HfZrC2 [R-3m], +2% biaxial strain in the (0001) plane by GGA-PBEsol => cell parameter a 3.345 Å, lattice parameter c 15.88 Å, density ρ 9.508 g cm⁻³, mean NN distance 2.336 Å, minimum distance from C to its nearest neighbors 2.331 Å, maximum first-shell C–neighbour separation r_max 2.352 Å
GaInN2 [R-3m] by GGA-PBEsol => cell parameter a 3.138 Å, lattice parameter c 15.45 Å, density ρ 8.035 g cm⁻³, mean NN distance 2.189 Å, minimum distance from In to its nearest neighbors 2.296 Å, maximum first-shell In–neighbour separation r_max 2.296 Å
Sc₂GaAlN₄ [Imm2, No. 44] by GGA-PBEsol => cell parameter a 4.361 Å, b lattice parameter 4.370 Å, lattice parameter c 17.10 Å, density ρ 4.946 g cm⁻³, mean NN distance 2.083 Å
PbGe₉ [Imm2, No. 44], -3% uniaxial strain along [100] by GGA-PBE => cell parameter a 4.030 Å, b lattice parameter 20.91 Å, lattice parameter c 5.981 Å, density ρ 5.673 g cm⁻³, mean NN distance 2.516 Å, minimum distance from Pb to its nearest neighbors 2.698 Å
4H-SrMnO₃ [P6₃/mmc, No. 194], +1.6% uniaxial strain along [1-100] by GGA-PBEsol (remark: not the ground state) => cell parameter a 5.482 Å, lattice parameter c 9.034 Å, density ρ 5.440 g cm⁻³, mean NN distance 2.047 Å, minimum distance from Sr to its nearest neighbors 2.699 Å, maximum first-shell Sr–neighbour separation r_max 2.854 Å [experimental value: unstrained SrMnO3 (hexagonal, P63/mmc): a = 5.468, c = 9.105 Å (powder, XRD)]
WSSe [Pm, No. 6] by PBE+D3(BJ) => cell parameter a 5.565 Å, b lattice parameter 3.215 Å, lattice parameter c 12.52 Å, density ρ 8.747 g cm⁻³, mean NN distance 2.449 Å, lattice parameter β (conventional cell) 90.44 degrees
SnGeS₄, atomically thin sheet, +2% uniaxial strain in its plane, at right angles to a shortest lattice vector by GGA-PBE => cell parameter a 3.552 Å, b lattice parameter 6.322 Å, mean NN distance 2.485 Å, out-of-plane distance between the outermost atoms 2.894 Å, minimum distance from S to its nearest neighbors 2.465 Å, maximum first-shell S–neighbour separation r_max 2.610 Å
Ru₂GeSi [P2₁, No. 4], +0.8% uniaxial strain along [010] by GGA-PBE => cell parameter a 4.795 Å, b lattice parameter 4.855 Å, lattice parameter c 4.810 Å, density ρ 8.986 g cm⁻³, mean NN distance 2.431 Å, minimum distance from Ru to its nearest neighbors 2.416 Å
PbCdSe2 [R3m] by GGA-PBEsol => cell parameter a 4.336 Å, lattice parameter c 24.25 Å, density ρ 6.026 g cm⁻³, mean NN distance 2.708 Å, minimum distance from Se to its nearest neighbors 2.635 Å, maximum first-shell Se–neighbour separation r_max 2.864 Å
Cr4S3Se3 [R3], +1.6% uniaxial strain along [0001] by r²SCAN => cell parameter a 6.090 Å, lattice parameter c 17.52 Å, density ρ 4.791 g cm⁻³, mean NN distance 2.440 Å, minimum distance from Se to its nearest neighbors 2.496 Å, maximum first-shell Se–neighbour separation r_max 2.549 Å
Ca4ZrMn3O12 [Amm2] by PBE+U => cell parameter a 3.875 Å, b lattice parameter 7.757 Å, lattice parameter c 15.65 Å
GeScSbSe₂Te₂ [I4̄m2, No. 119], +2.4% uniaxial strain along [001] by r²SCAN => cell parameter a 5.757 Å, lattice parameter c 12.09 Å, density ρ 5.409 g cm⁻³, mean NN distance 2.835 Å, minimum distance from Se to its nearest neighbors 2.770 Å, maximum first-shell Se–neighbour separation r_max 2.890 Å
WMoO₆ [P2₁, No. 4], -2% biaxial strain in the (001) plane by GGA-PBEsol => cell parameter a 3.822 Å, b lattice parameter 7.449 Å, lattice parameter c 7.655 Å, density ρ 5.726 g cm⁻³, mean NN distance 1.785 Å, minimum distance from O to its nearest neighbors 1.750 Å
Ti₃Mo₃Co₇ [R3m, No. 160] by GGA-PBEsol => cell parameter a 4.699 Å, lattice parameter c 25.03 Å, density ρ 8.781 g cm⁻³, mean NN distance 2.437 Å, minimum distance from Co to its nearest neighbors 2.341 Å, maximum first-shell Co–neighbour separation r_max 2.835 Å
BeCd₄Zn₃Te₈ [Pm, No. 6], +1% biaxial strain in the (100) plane by DFT-LDA => cell parameter a 7.461 Å, b lattice parameter 4.362 Å, lattice parameter c 14.43 Å, density ρ 5.924 g cm⁻³, mean NN distance 2.608 Å, minimum distance from Zn to its nearest neighbors 2.579 Å
CaHgGeSe₃ [P6̄, No. 174] by GGA-PBE => cell parameter a 7.135 Å, lattice parameter c 4.439 Å, density ρ 4.670 g cm⁻³, mean NN distance 2.646 Å
GeSi3O8 [C2/m], +1% uniaxial strain along [001] by GGA-PBEsol => cell parameter a 8.479 Å, b lattice parameter 5.484 Å, lattice parameter c 4.312 Å, density ρ 4.719 g cm⁻³, mean NN distance 1.785 Å, minimum distance from Ge to its nearest neighbors 1.867 Å
TaWS₃Se, atomically thin sheet, -1% uniaxial strain in its plane, at right angles to a shortest lattice vector by GGA-PBEsol => cell parameter a 3.271 Å, b lattice parameter 5.602 Å, mean NN distance 2.433 Å, out-of-plane distance between the outermost atoms 3.277 Å, minimum distance from W to its nearest neighbors 2.399 Å, maximum first-shell W–neighbour separation r_max 2.537 Å
La₃Mn₅TiO₁₄ [P321, No. 150] by PBE+U => cell parameter a 8.278 Å, lattice parameter c 5.365 Å
HfTiO₄ [P4̄2₁m, No. 113] by GGA-PBE => cell parameter a 4.755 Å, lattice parameter c 6.201 Å, density ρ 6.877 g cm⁻³, mean NN distance 1.986 Å [experimental value: HfTiO4 (Pbcn): density 7.21 g/cm³]
Zn₂GaSi [Fm3̄m, No. 225], at 12 GPa by GGA-PBE => cell parameter a 6.162 Å, density ρ 6.488 g cm⁻³, mean NN distance 2.668 Å, minimum distance from Zn to its nearest neighbors 2.668 Å, maximum first-shell Zn–neighbour separation r_max 2.668 Å, change in cell volume -12.82 %
WTiSi₂ [Pm, No. 6], +0.8% uniaxial strain along [100] by GGA-PBEsol => cell parameter a 4.850 Å, b lattice parameter 3.992 Å, lattice parameter c 11.82 Å, density ρ 8.353 g cm⁻³, mean NN distance 2.520 Å, minimum distance from Si to its nearest neighbors 2.495 Å
Mn₂AlSb [P2₁, No. 4], -0.8% biaxial strain in the (100) plane by GGA-PBE => cell parameter a 4.970 Å, b lattice parameter 4.952 Å, lattice parameter c 4.904 Å, density ρ 7.116 g cm⁻³, mean NN distance 2.529 Å, minimum distance from Mn to its nearest neighbors 2.510 Å
BaSr2Ge3O9 [P4/mmm], +1.5% biaxial strain in the (110) plane by r²SCAN => cell parameter a 3.863 Å, lattice parameter c 11.71 Å, density ρ 6.410 g cm⁻³, mean NN distance 2.088 Å, minimum distance from Ba to its nearest neighbors 2.702 Å, maximum first-shell Ba–neighbour separation r_max 2.814 Å